substitutional Cl at the O site in amorphous InGaZnO4 quenched at 3 K/ps, mean over sites, Fermi level at the conduction band minimum, against ½Cl2 and ½O2
functional: HISS
remark: a learned potential made the glass; not checked against measurements
energy of formation for charge state +1: 2.27 eV

N dangling bond (backed by three Ga) near the interface of SiO₂ on the polar faces of GaN, 1.0 Å into the GaN from interface 2, the N face, (000-1), of GaN against SiO2, total charge 0, reaction: N• + H2 → N-H + H
functional: HISS
remark: one path at one site in one model; the reactants have a lower arrangement; the products have a lower arrangement; not checked against measurements
energy of the final state relative to the initial state: -0.63 eV

formation of surface-bound AlCl2 and acac fragments from Al(acac)Cl2 adsorbed on the Al/Ni-terminated (110) facet of NiAl, acac: acetylacetonate
functional: r²SCAN+rVV10//rev-vdW-DF2
remark: the same calculation in rev-vdW-DF2 missed its lab check
transition-state energy relative to the adsorbed reactant: 0.77 eV
saddle-point energy with respect to the gaseous reactant: -0.37 eV

sapphire (alumina), vacancy-hydrogen pair (Vac_{Al}–H_{i}), charge 0, spin 1, about C1 symmetry, nucleus: O with 3 Al at 1.87 to 1.99 Å, with the most spin
functional: HSE06
remark: the ground state is unsure
atomic p spin population ρp (PAW sphere): 0.654 electrons

C on an interfacial Si site (coincidence interface, Si-terminated CoSi2(111) / Ru(0001)), substituting for Si 0.9 Å from the interface plane, one solute atom per 0.86 nm², matched at 7:13 surface cells, rotated by 5.2°, Ru strained by 2% and 2%
functional: r2SCAN
remark: not checked against measurements; an idealized interface, with no sites tried inside the Ru
segregation energy relative to a substitutional site in bulk CoSi2 (negative = favorable segregation): -1.00 eV

Ti(CH3)Cl2(ads) → Ti(CH3)Cl(ads) + Cl(ads) on Si-terminated C54-phase TiSi2(111)
functional: harmonic transition-state theory on RPBE//rev-vdW-DF2
lg(k_rev/s⁻¹) at 300 °C, site-normalised, unit coverages: 9.4

oxygen interstitial (O_i) in a-In-Ga-Zn-O with In:Ga:Zn = 5:1:6, at a site where it rests at charge 0 as a peroxide ion, with O bonded to Ga at 1.88 Å, Zn at 1.98 Å, and O bonded to Zn at 1.98 Å, Zn at 2.01 Å
functional: HISS
remark: a learned potential made the glass; not checked against measurements, and a related check on crystals missed; a single hole may be bound too weakly; one site in one model; includes a lasting rearrangement of the glass
effective correlation energy U_eff: -1.20 eV

a-SiO2 (4.1 OH/nm²), reaction O-H* + Ru(acac)3 → O-Ru(acac)2* + Hacac (Ru(acac)3 = tris(acetylacetonato)ruthenium) at a full inhibitor layer of bis(dimethylamino)dimethylsilane (bound by SiMe2(NMe2)2 + H* → SiC4H12N* + C2H7N; 2.1 per nm²), 1.45 nm² cell, gas at 10 Pa
functional: transition-state theory on rev-vdW-DF2//r²SCAN+rVV10
remark: not checked against measurements; crowded by its periodic images; one patch of a glass that a learned potential made; the slab has a lower form; with estimated vibrations
log10(net TOF / s⁻¹) at 150 °C, without competing reactions: -36.5
log10(net TOF / s⁻¹) at 250 °C, without competing reactions: -30.5
log10(net TOF / s⁻¹) at 350 °C, without competing reactions: -26.4

Si(001)-(2×1):H, reaction Ge2H6(g) + H* → GeH3* + GeH4(g) (exchange with a surface group; the molecule's Ge atom gives one of its own H atoms to the leaving group, and takes the surface's) at a surface Ge atom next to Ge, 2.36 nm² cell
functional: RPBE//r²SCAN+rVV10
remark: not checked against measurements
pre-reaction adsorption energy, negative when bound: 0.39 eV
energy of reaction between isolated reactants and isolated products: -0.09 eV
product-complex energy relative to the separated reactants (products adsorbed, not yet desorbed): 0.10 eV
desorption energy E_des (gaseous product): -0.19 eV

TiAl2 (No. 65), stoichiometric crystal, with the a axis shorter than b
functional: r²SCAN + transition-state theory with r²SCAN vibrations
remark: this method missed its lab check on diffusion in compounds; uses lower magnetic states in which it wasn't relaxed; a lower path may exist
Ea(Df.u., ∥ a, 300 °C) for net transport of whole formula units, non-tracer: 3.81 eV
lg(D∥a/(cm²/s)) for net, non-tracer transport of complete formula units, T = 100 °C: -51.6
lg(D∥a/(cm²/s)) for net, non-tracer transport of complete formula units, T = 300 °C: -33.7
lg(D∥a/(cm²/s)) for net, non-tracer transport of complete formula units, T = 400 °C: -28.7
pre-exponential factor of the net-transport (non-tracer) diffusion coefficient of whole formula units along the a axis: 0.7 cm²/s
Va of Df.u. parallel to the a-axis (net-transport diffusivity of whole formula units, not tracer): 1.14 atomic volumes

electron-induced dipolar dissociation of gaseous SbO(OH)2 into O⁻ and Sb(OH)2⁺
functional: PBE0-D3(BJ)//ωB97X-D3(BJ)
remark: not checked against measurements
Eth (thermochemical, 0 K): 9.29 eV

the reaction CHCHCHCHC* → CCHCHCHC* + H* on Ru(0001)
functional: r²SCAN+rVV10//rev-vdW-DF2
remark: the same calculation in rev-vdW-DF2 missed its lab check
transition-state energy relative to the adsorbed reactant: 0.15 eV

splitting of a free C2H5F molecule into neutral CH3CHF and H fragments, parent molecule: fluoroethane
functional: CCSD(T)//ωB97X-D3(BJ)
remark: not checked against measurements
ΔE_diss(0 K): 4.21 eV

gas-phase protolysis Cu(iPr-amd) + HCOOH → Cu(HCOO) + HiPr-amd, HiPr-amd: N,N'-diisopropylacetamidine, iPr-amd: N,N'-diisopropylacetamidinate
functional: ωB97M-V//ωB97X-D3(BJ)
remark: this method missed its lab check on transition metals' reaction enthalpies
298 K reaction enthalpy: -30.0 kJ mol⁻¹
reaction Gibbs free energy (T = 100 °C, p = 1 bar): -31.9 kJ mol⁻¹
reaction Gibbs free energy (T = 200 °C, p = 1 bar): -32.8 kJ mol⁻¹
reaction Gibbs free energy (T = 300 °C, p = 1 bar): -33.7 kJ mol⁻¹
reaction Gibbs free energy (T = 400 °C, p = 1 bar): -34.7 kJ mol⁻¹

amorphous In-Zn oxide (In:Zn = 1:5), O atom (bonded to 1 In and 3 Zn; 2.88 Å from the defect) at an O vacancy holding two H (charge 0; as two H on metals; the missing O was bonded to 1 In and 3 Zn; nearest metals Zn at 2.0 Å, Zn at 2.1 Å, In at 2.4 Å, Zn at 2.6 Å and Zn at 2.6 Å)
functional: HSE06 on r²SCAN geometries
remark: such values missed their lab check; a learned potential made the glass
¹⁷O C_Q: -3.61 MHz

wurtzite GaN co-doped with Ca (8.33% of cation sites) and Hf (8.33% of cation sites), stress-free, one quasi-random Ga40Ca4Hf4N48 cell, uniform polarization reversal through the layered hexagonal structure
functional: r²SCAN+rVV10
cell volume per cation at the saddle point: 23.35 Å3
c/a at the transition state: 1.372
calculated band gap (at the transition state): 1.63 eV

Si-terminated A15 Mo3Si(111) with a flat, clean surface, primitive surface cell
functional: r2SCAN
change in the topmost interlayer distance, relative to its unrelaxed value: -10.1 %

B4 zinc oxide, hafnium substituting for zinc (Hf_{Zn}), charge +2, no free-carrier scattering, 1e20 defects/cm³
functional: r²SCAN + T-matrix and Boltzmann transport
remark: this method missed its lab check on dopants that give free carriers; the change in the bonds probably reaches beyond the atoms calculated; the longest shear waves are probably too slow
avg. phonon-defect scattering rate (ΔM only, f = 0.5 THz): 0.040 ns⁻¹
avg. phonon-defect scattering rate (ΔM only, f = 1 THz): 0.76 ns⁻¹

the gas-phase dissociation HfCl3(acac)⁺ → HfCl3⁺ + acac, acac: acetylacetonato
functional: ωB97M-V//ωB97X-D3(BJ)
remark: not checked against measurements
0 K dissociation energy: 4.19 eV

HZO (No. 4), nitrogen substituting for oxygen (N_{O}), an ordered alloy, on the 2a site with 2 Zr + 1 Hf + 1 O neighbours at a mean 2.21 Å
functional: HSE06
remark: a further charge may be stable; a charge may not be stable; the carriers may be the host's own; not checked against measurements
upper limit of the stable charge-state range: 5 e

gaseous TiCp(OH)2⁺, singlet, cation of: (cyclopentadienyl)dihydroxotitanium
functional: ωB97X-D3(BJ)
zero-point energy: 3.045 eV

borophosphosilicate glass with three B and two P to 14 Si (modelled as Si28B6P4O75), reaction Si-O + NH3 → Si-NH2 + H-O of one molecule with one Si-O bond, at one 1.61 Å bond picked as typical, with the attacked Si bonded to 4 O, and the leaving O to 2 Si at an angle of 150° to the bond
functional: r²SCAN+rVV10
remark: barely checked against measurements; the glass is a bond-switching model; probably about 0.2 eV too low, to judge by coupled cluster on molecules
energy of the transition state with respect to the separated reactants (free molecule and glass): 1.83 eV

an O dangling bond (backed by two Al) with F in place of the O near the interface of amorphous Al2O3 on monolayer MoS2, 2.0 Å into the amorphous Al2O3 from interface 2
functional: HSE06+D3(BJ)
remark: one site in one model; not checked against measurements
passivation reaction energy (negative if exothermic) exchanging atoms with F2 molecules and O2 molecules (Fermi level at mid-gap of monolayer MoS2): -2.84 eV

gas-phase reaction SiH3(OCH2CF3) → SiH2 + CF3CH2OH
functional: transition-state theory on CCSD(T)//PBE0-D3(BJ)
remark: not checked against measurements
log10 k∞ (s⁻¹) at 200 °C: -22.8
log10 k∞ (s⁻¹) at 300 °C: -16.4
log10 k∞ (s⁻¹) at 400 °C: -11.9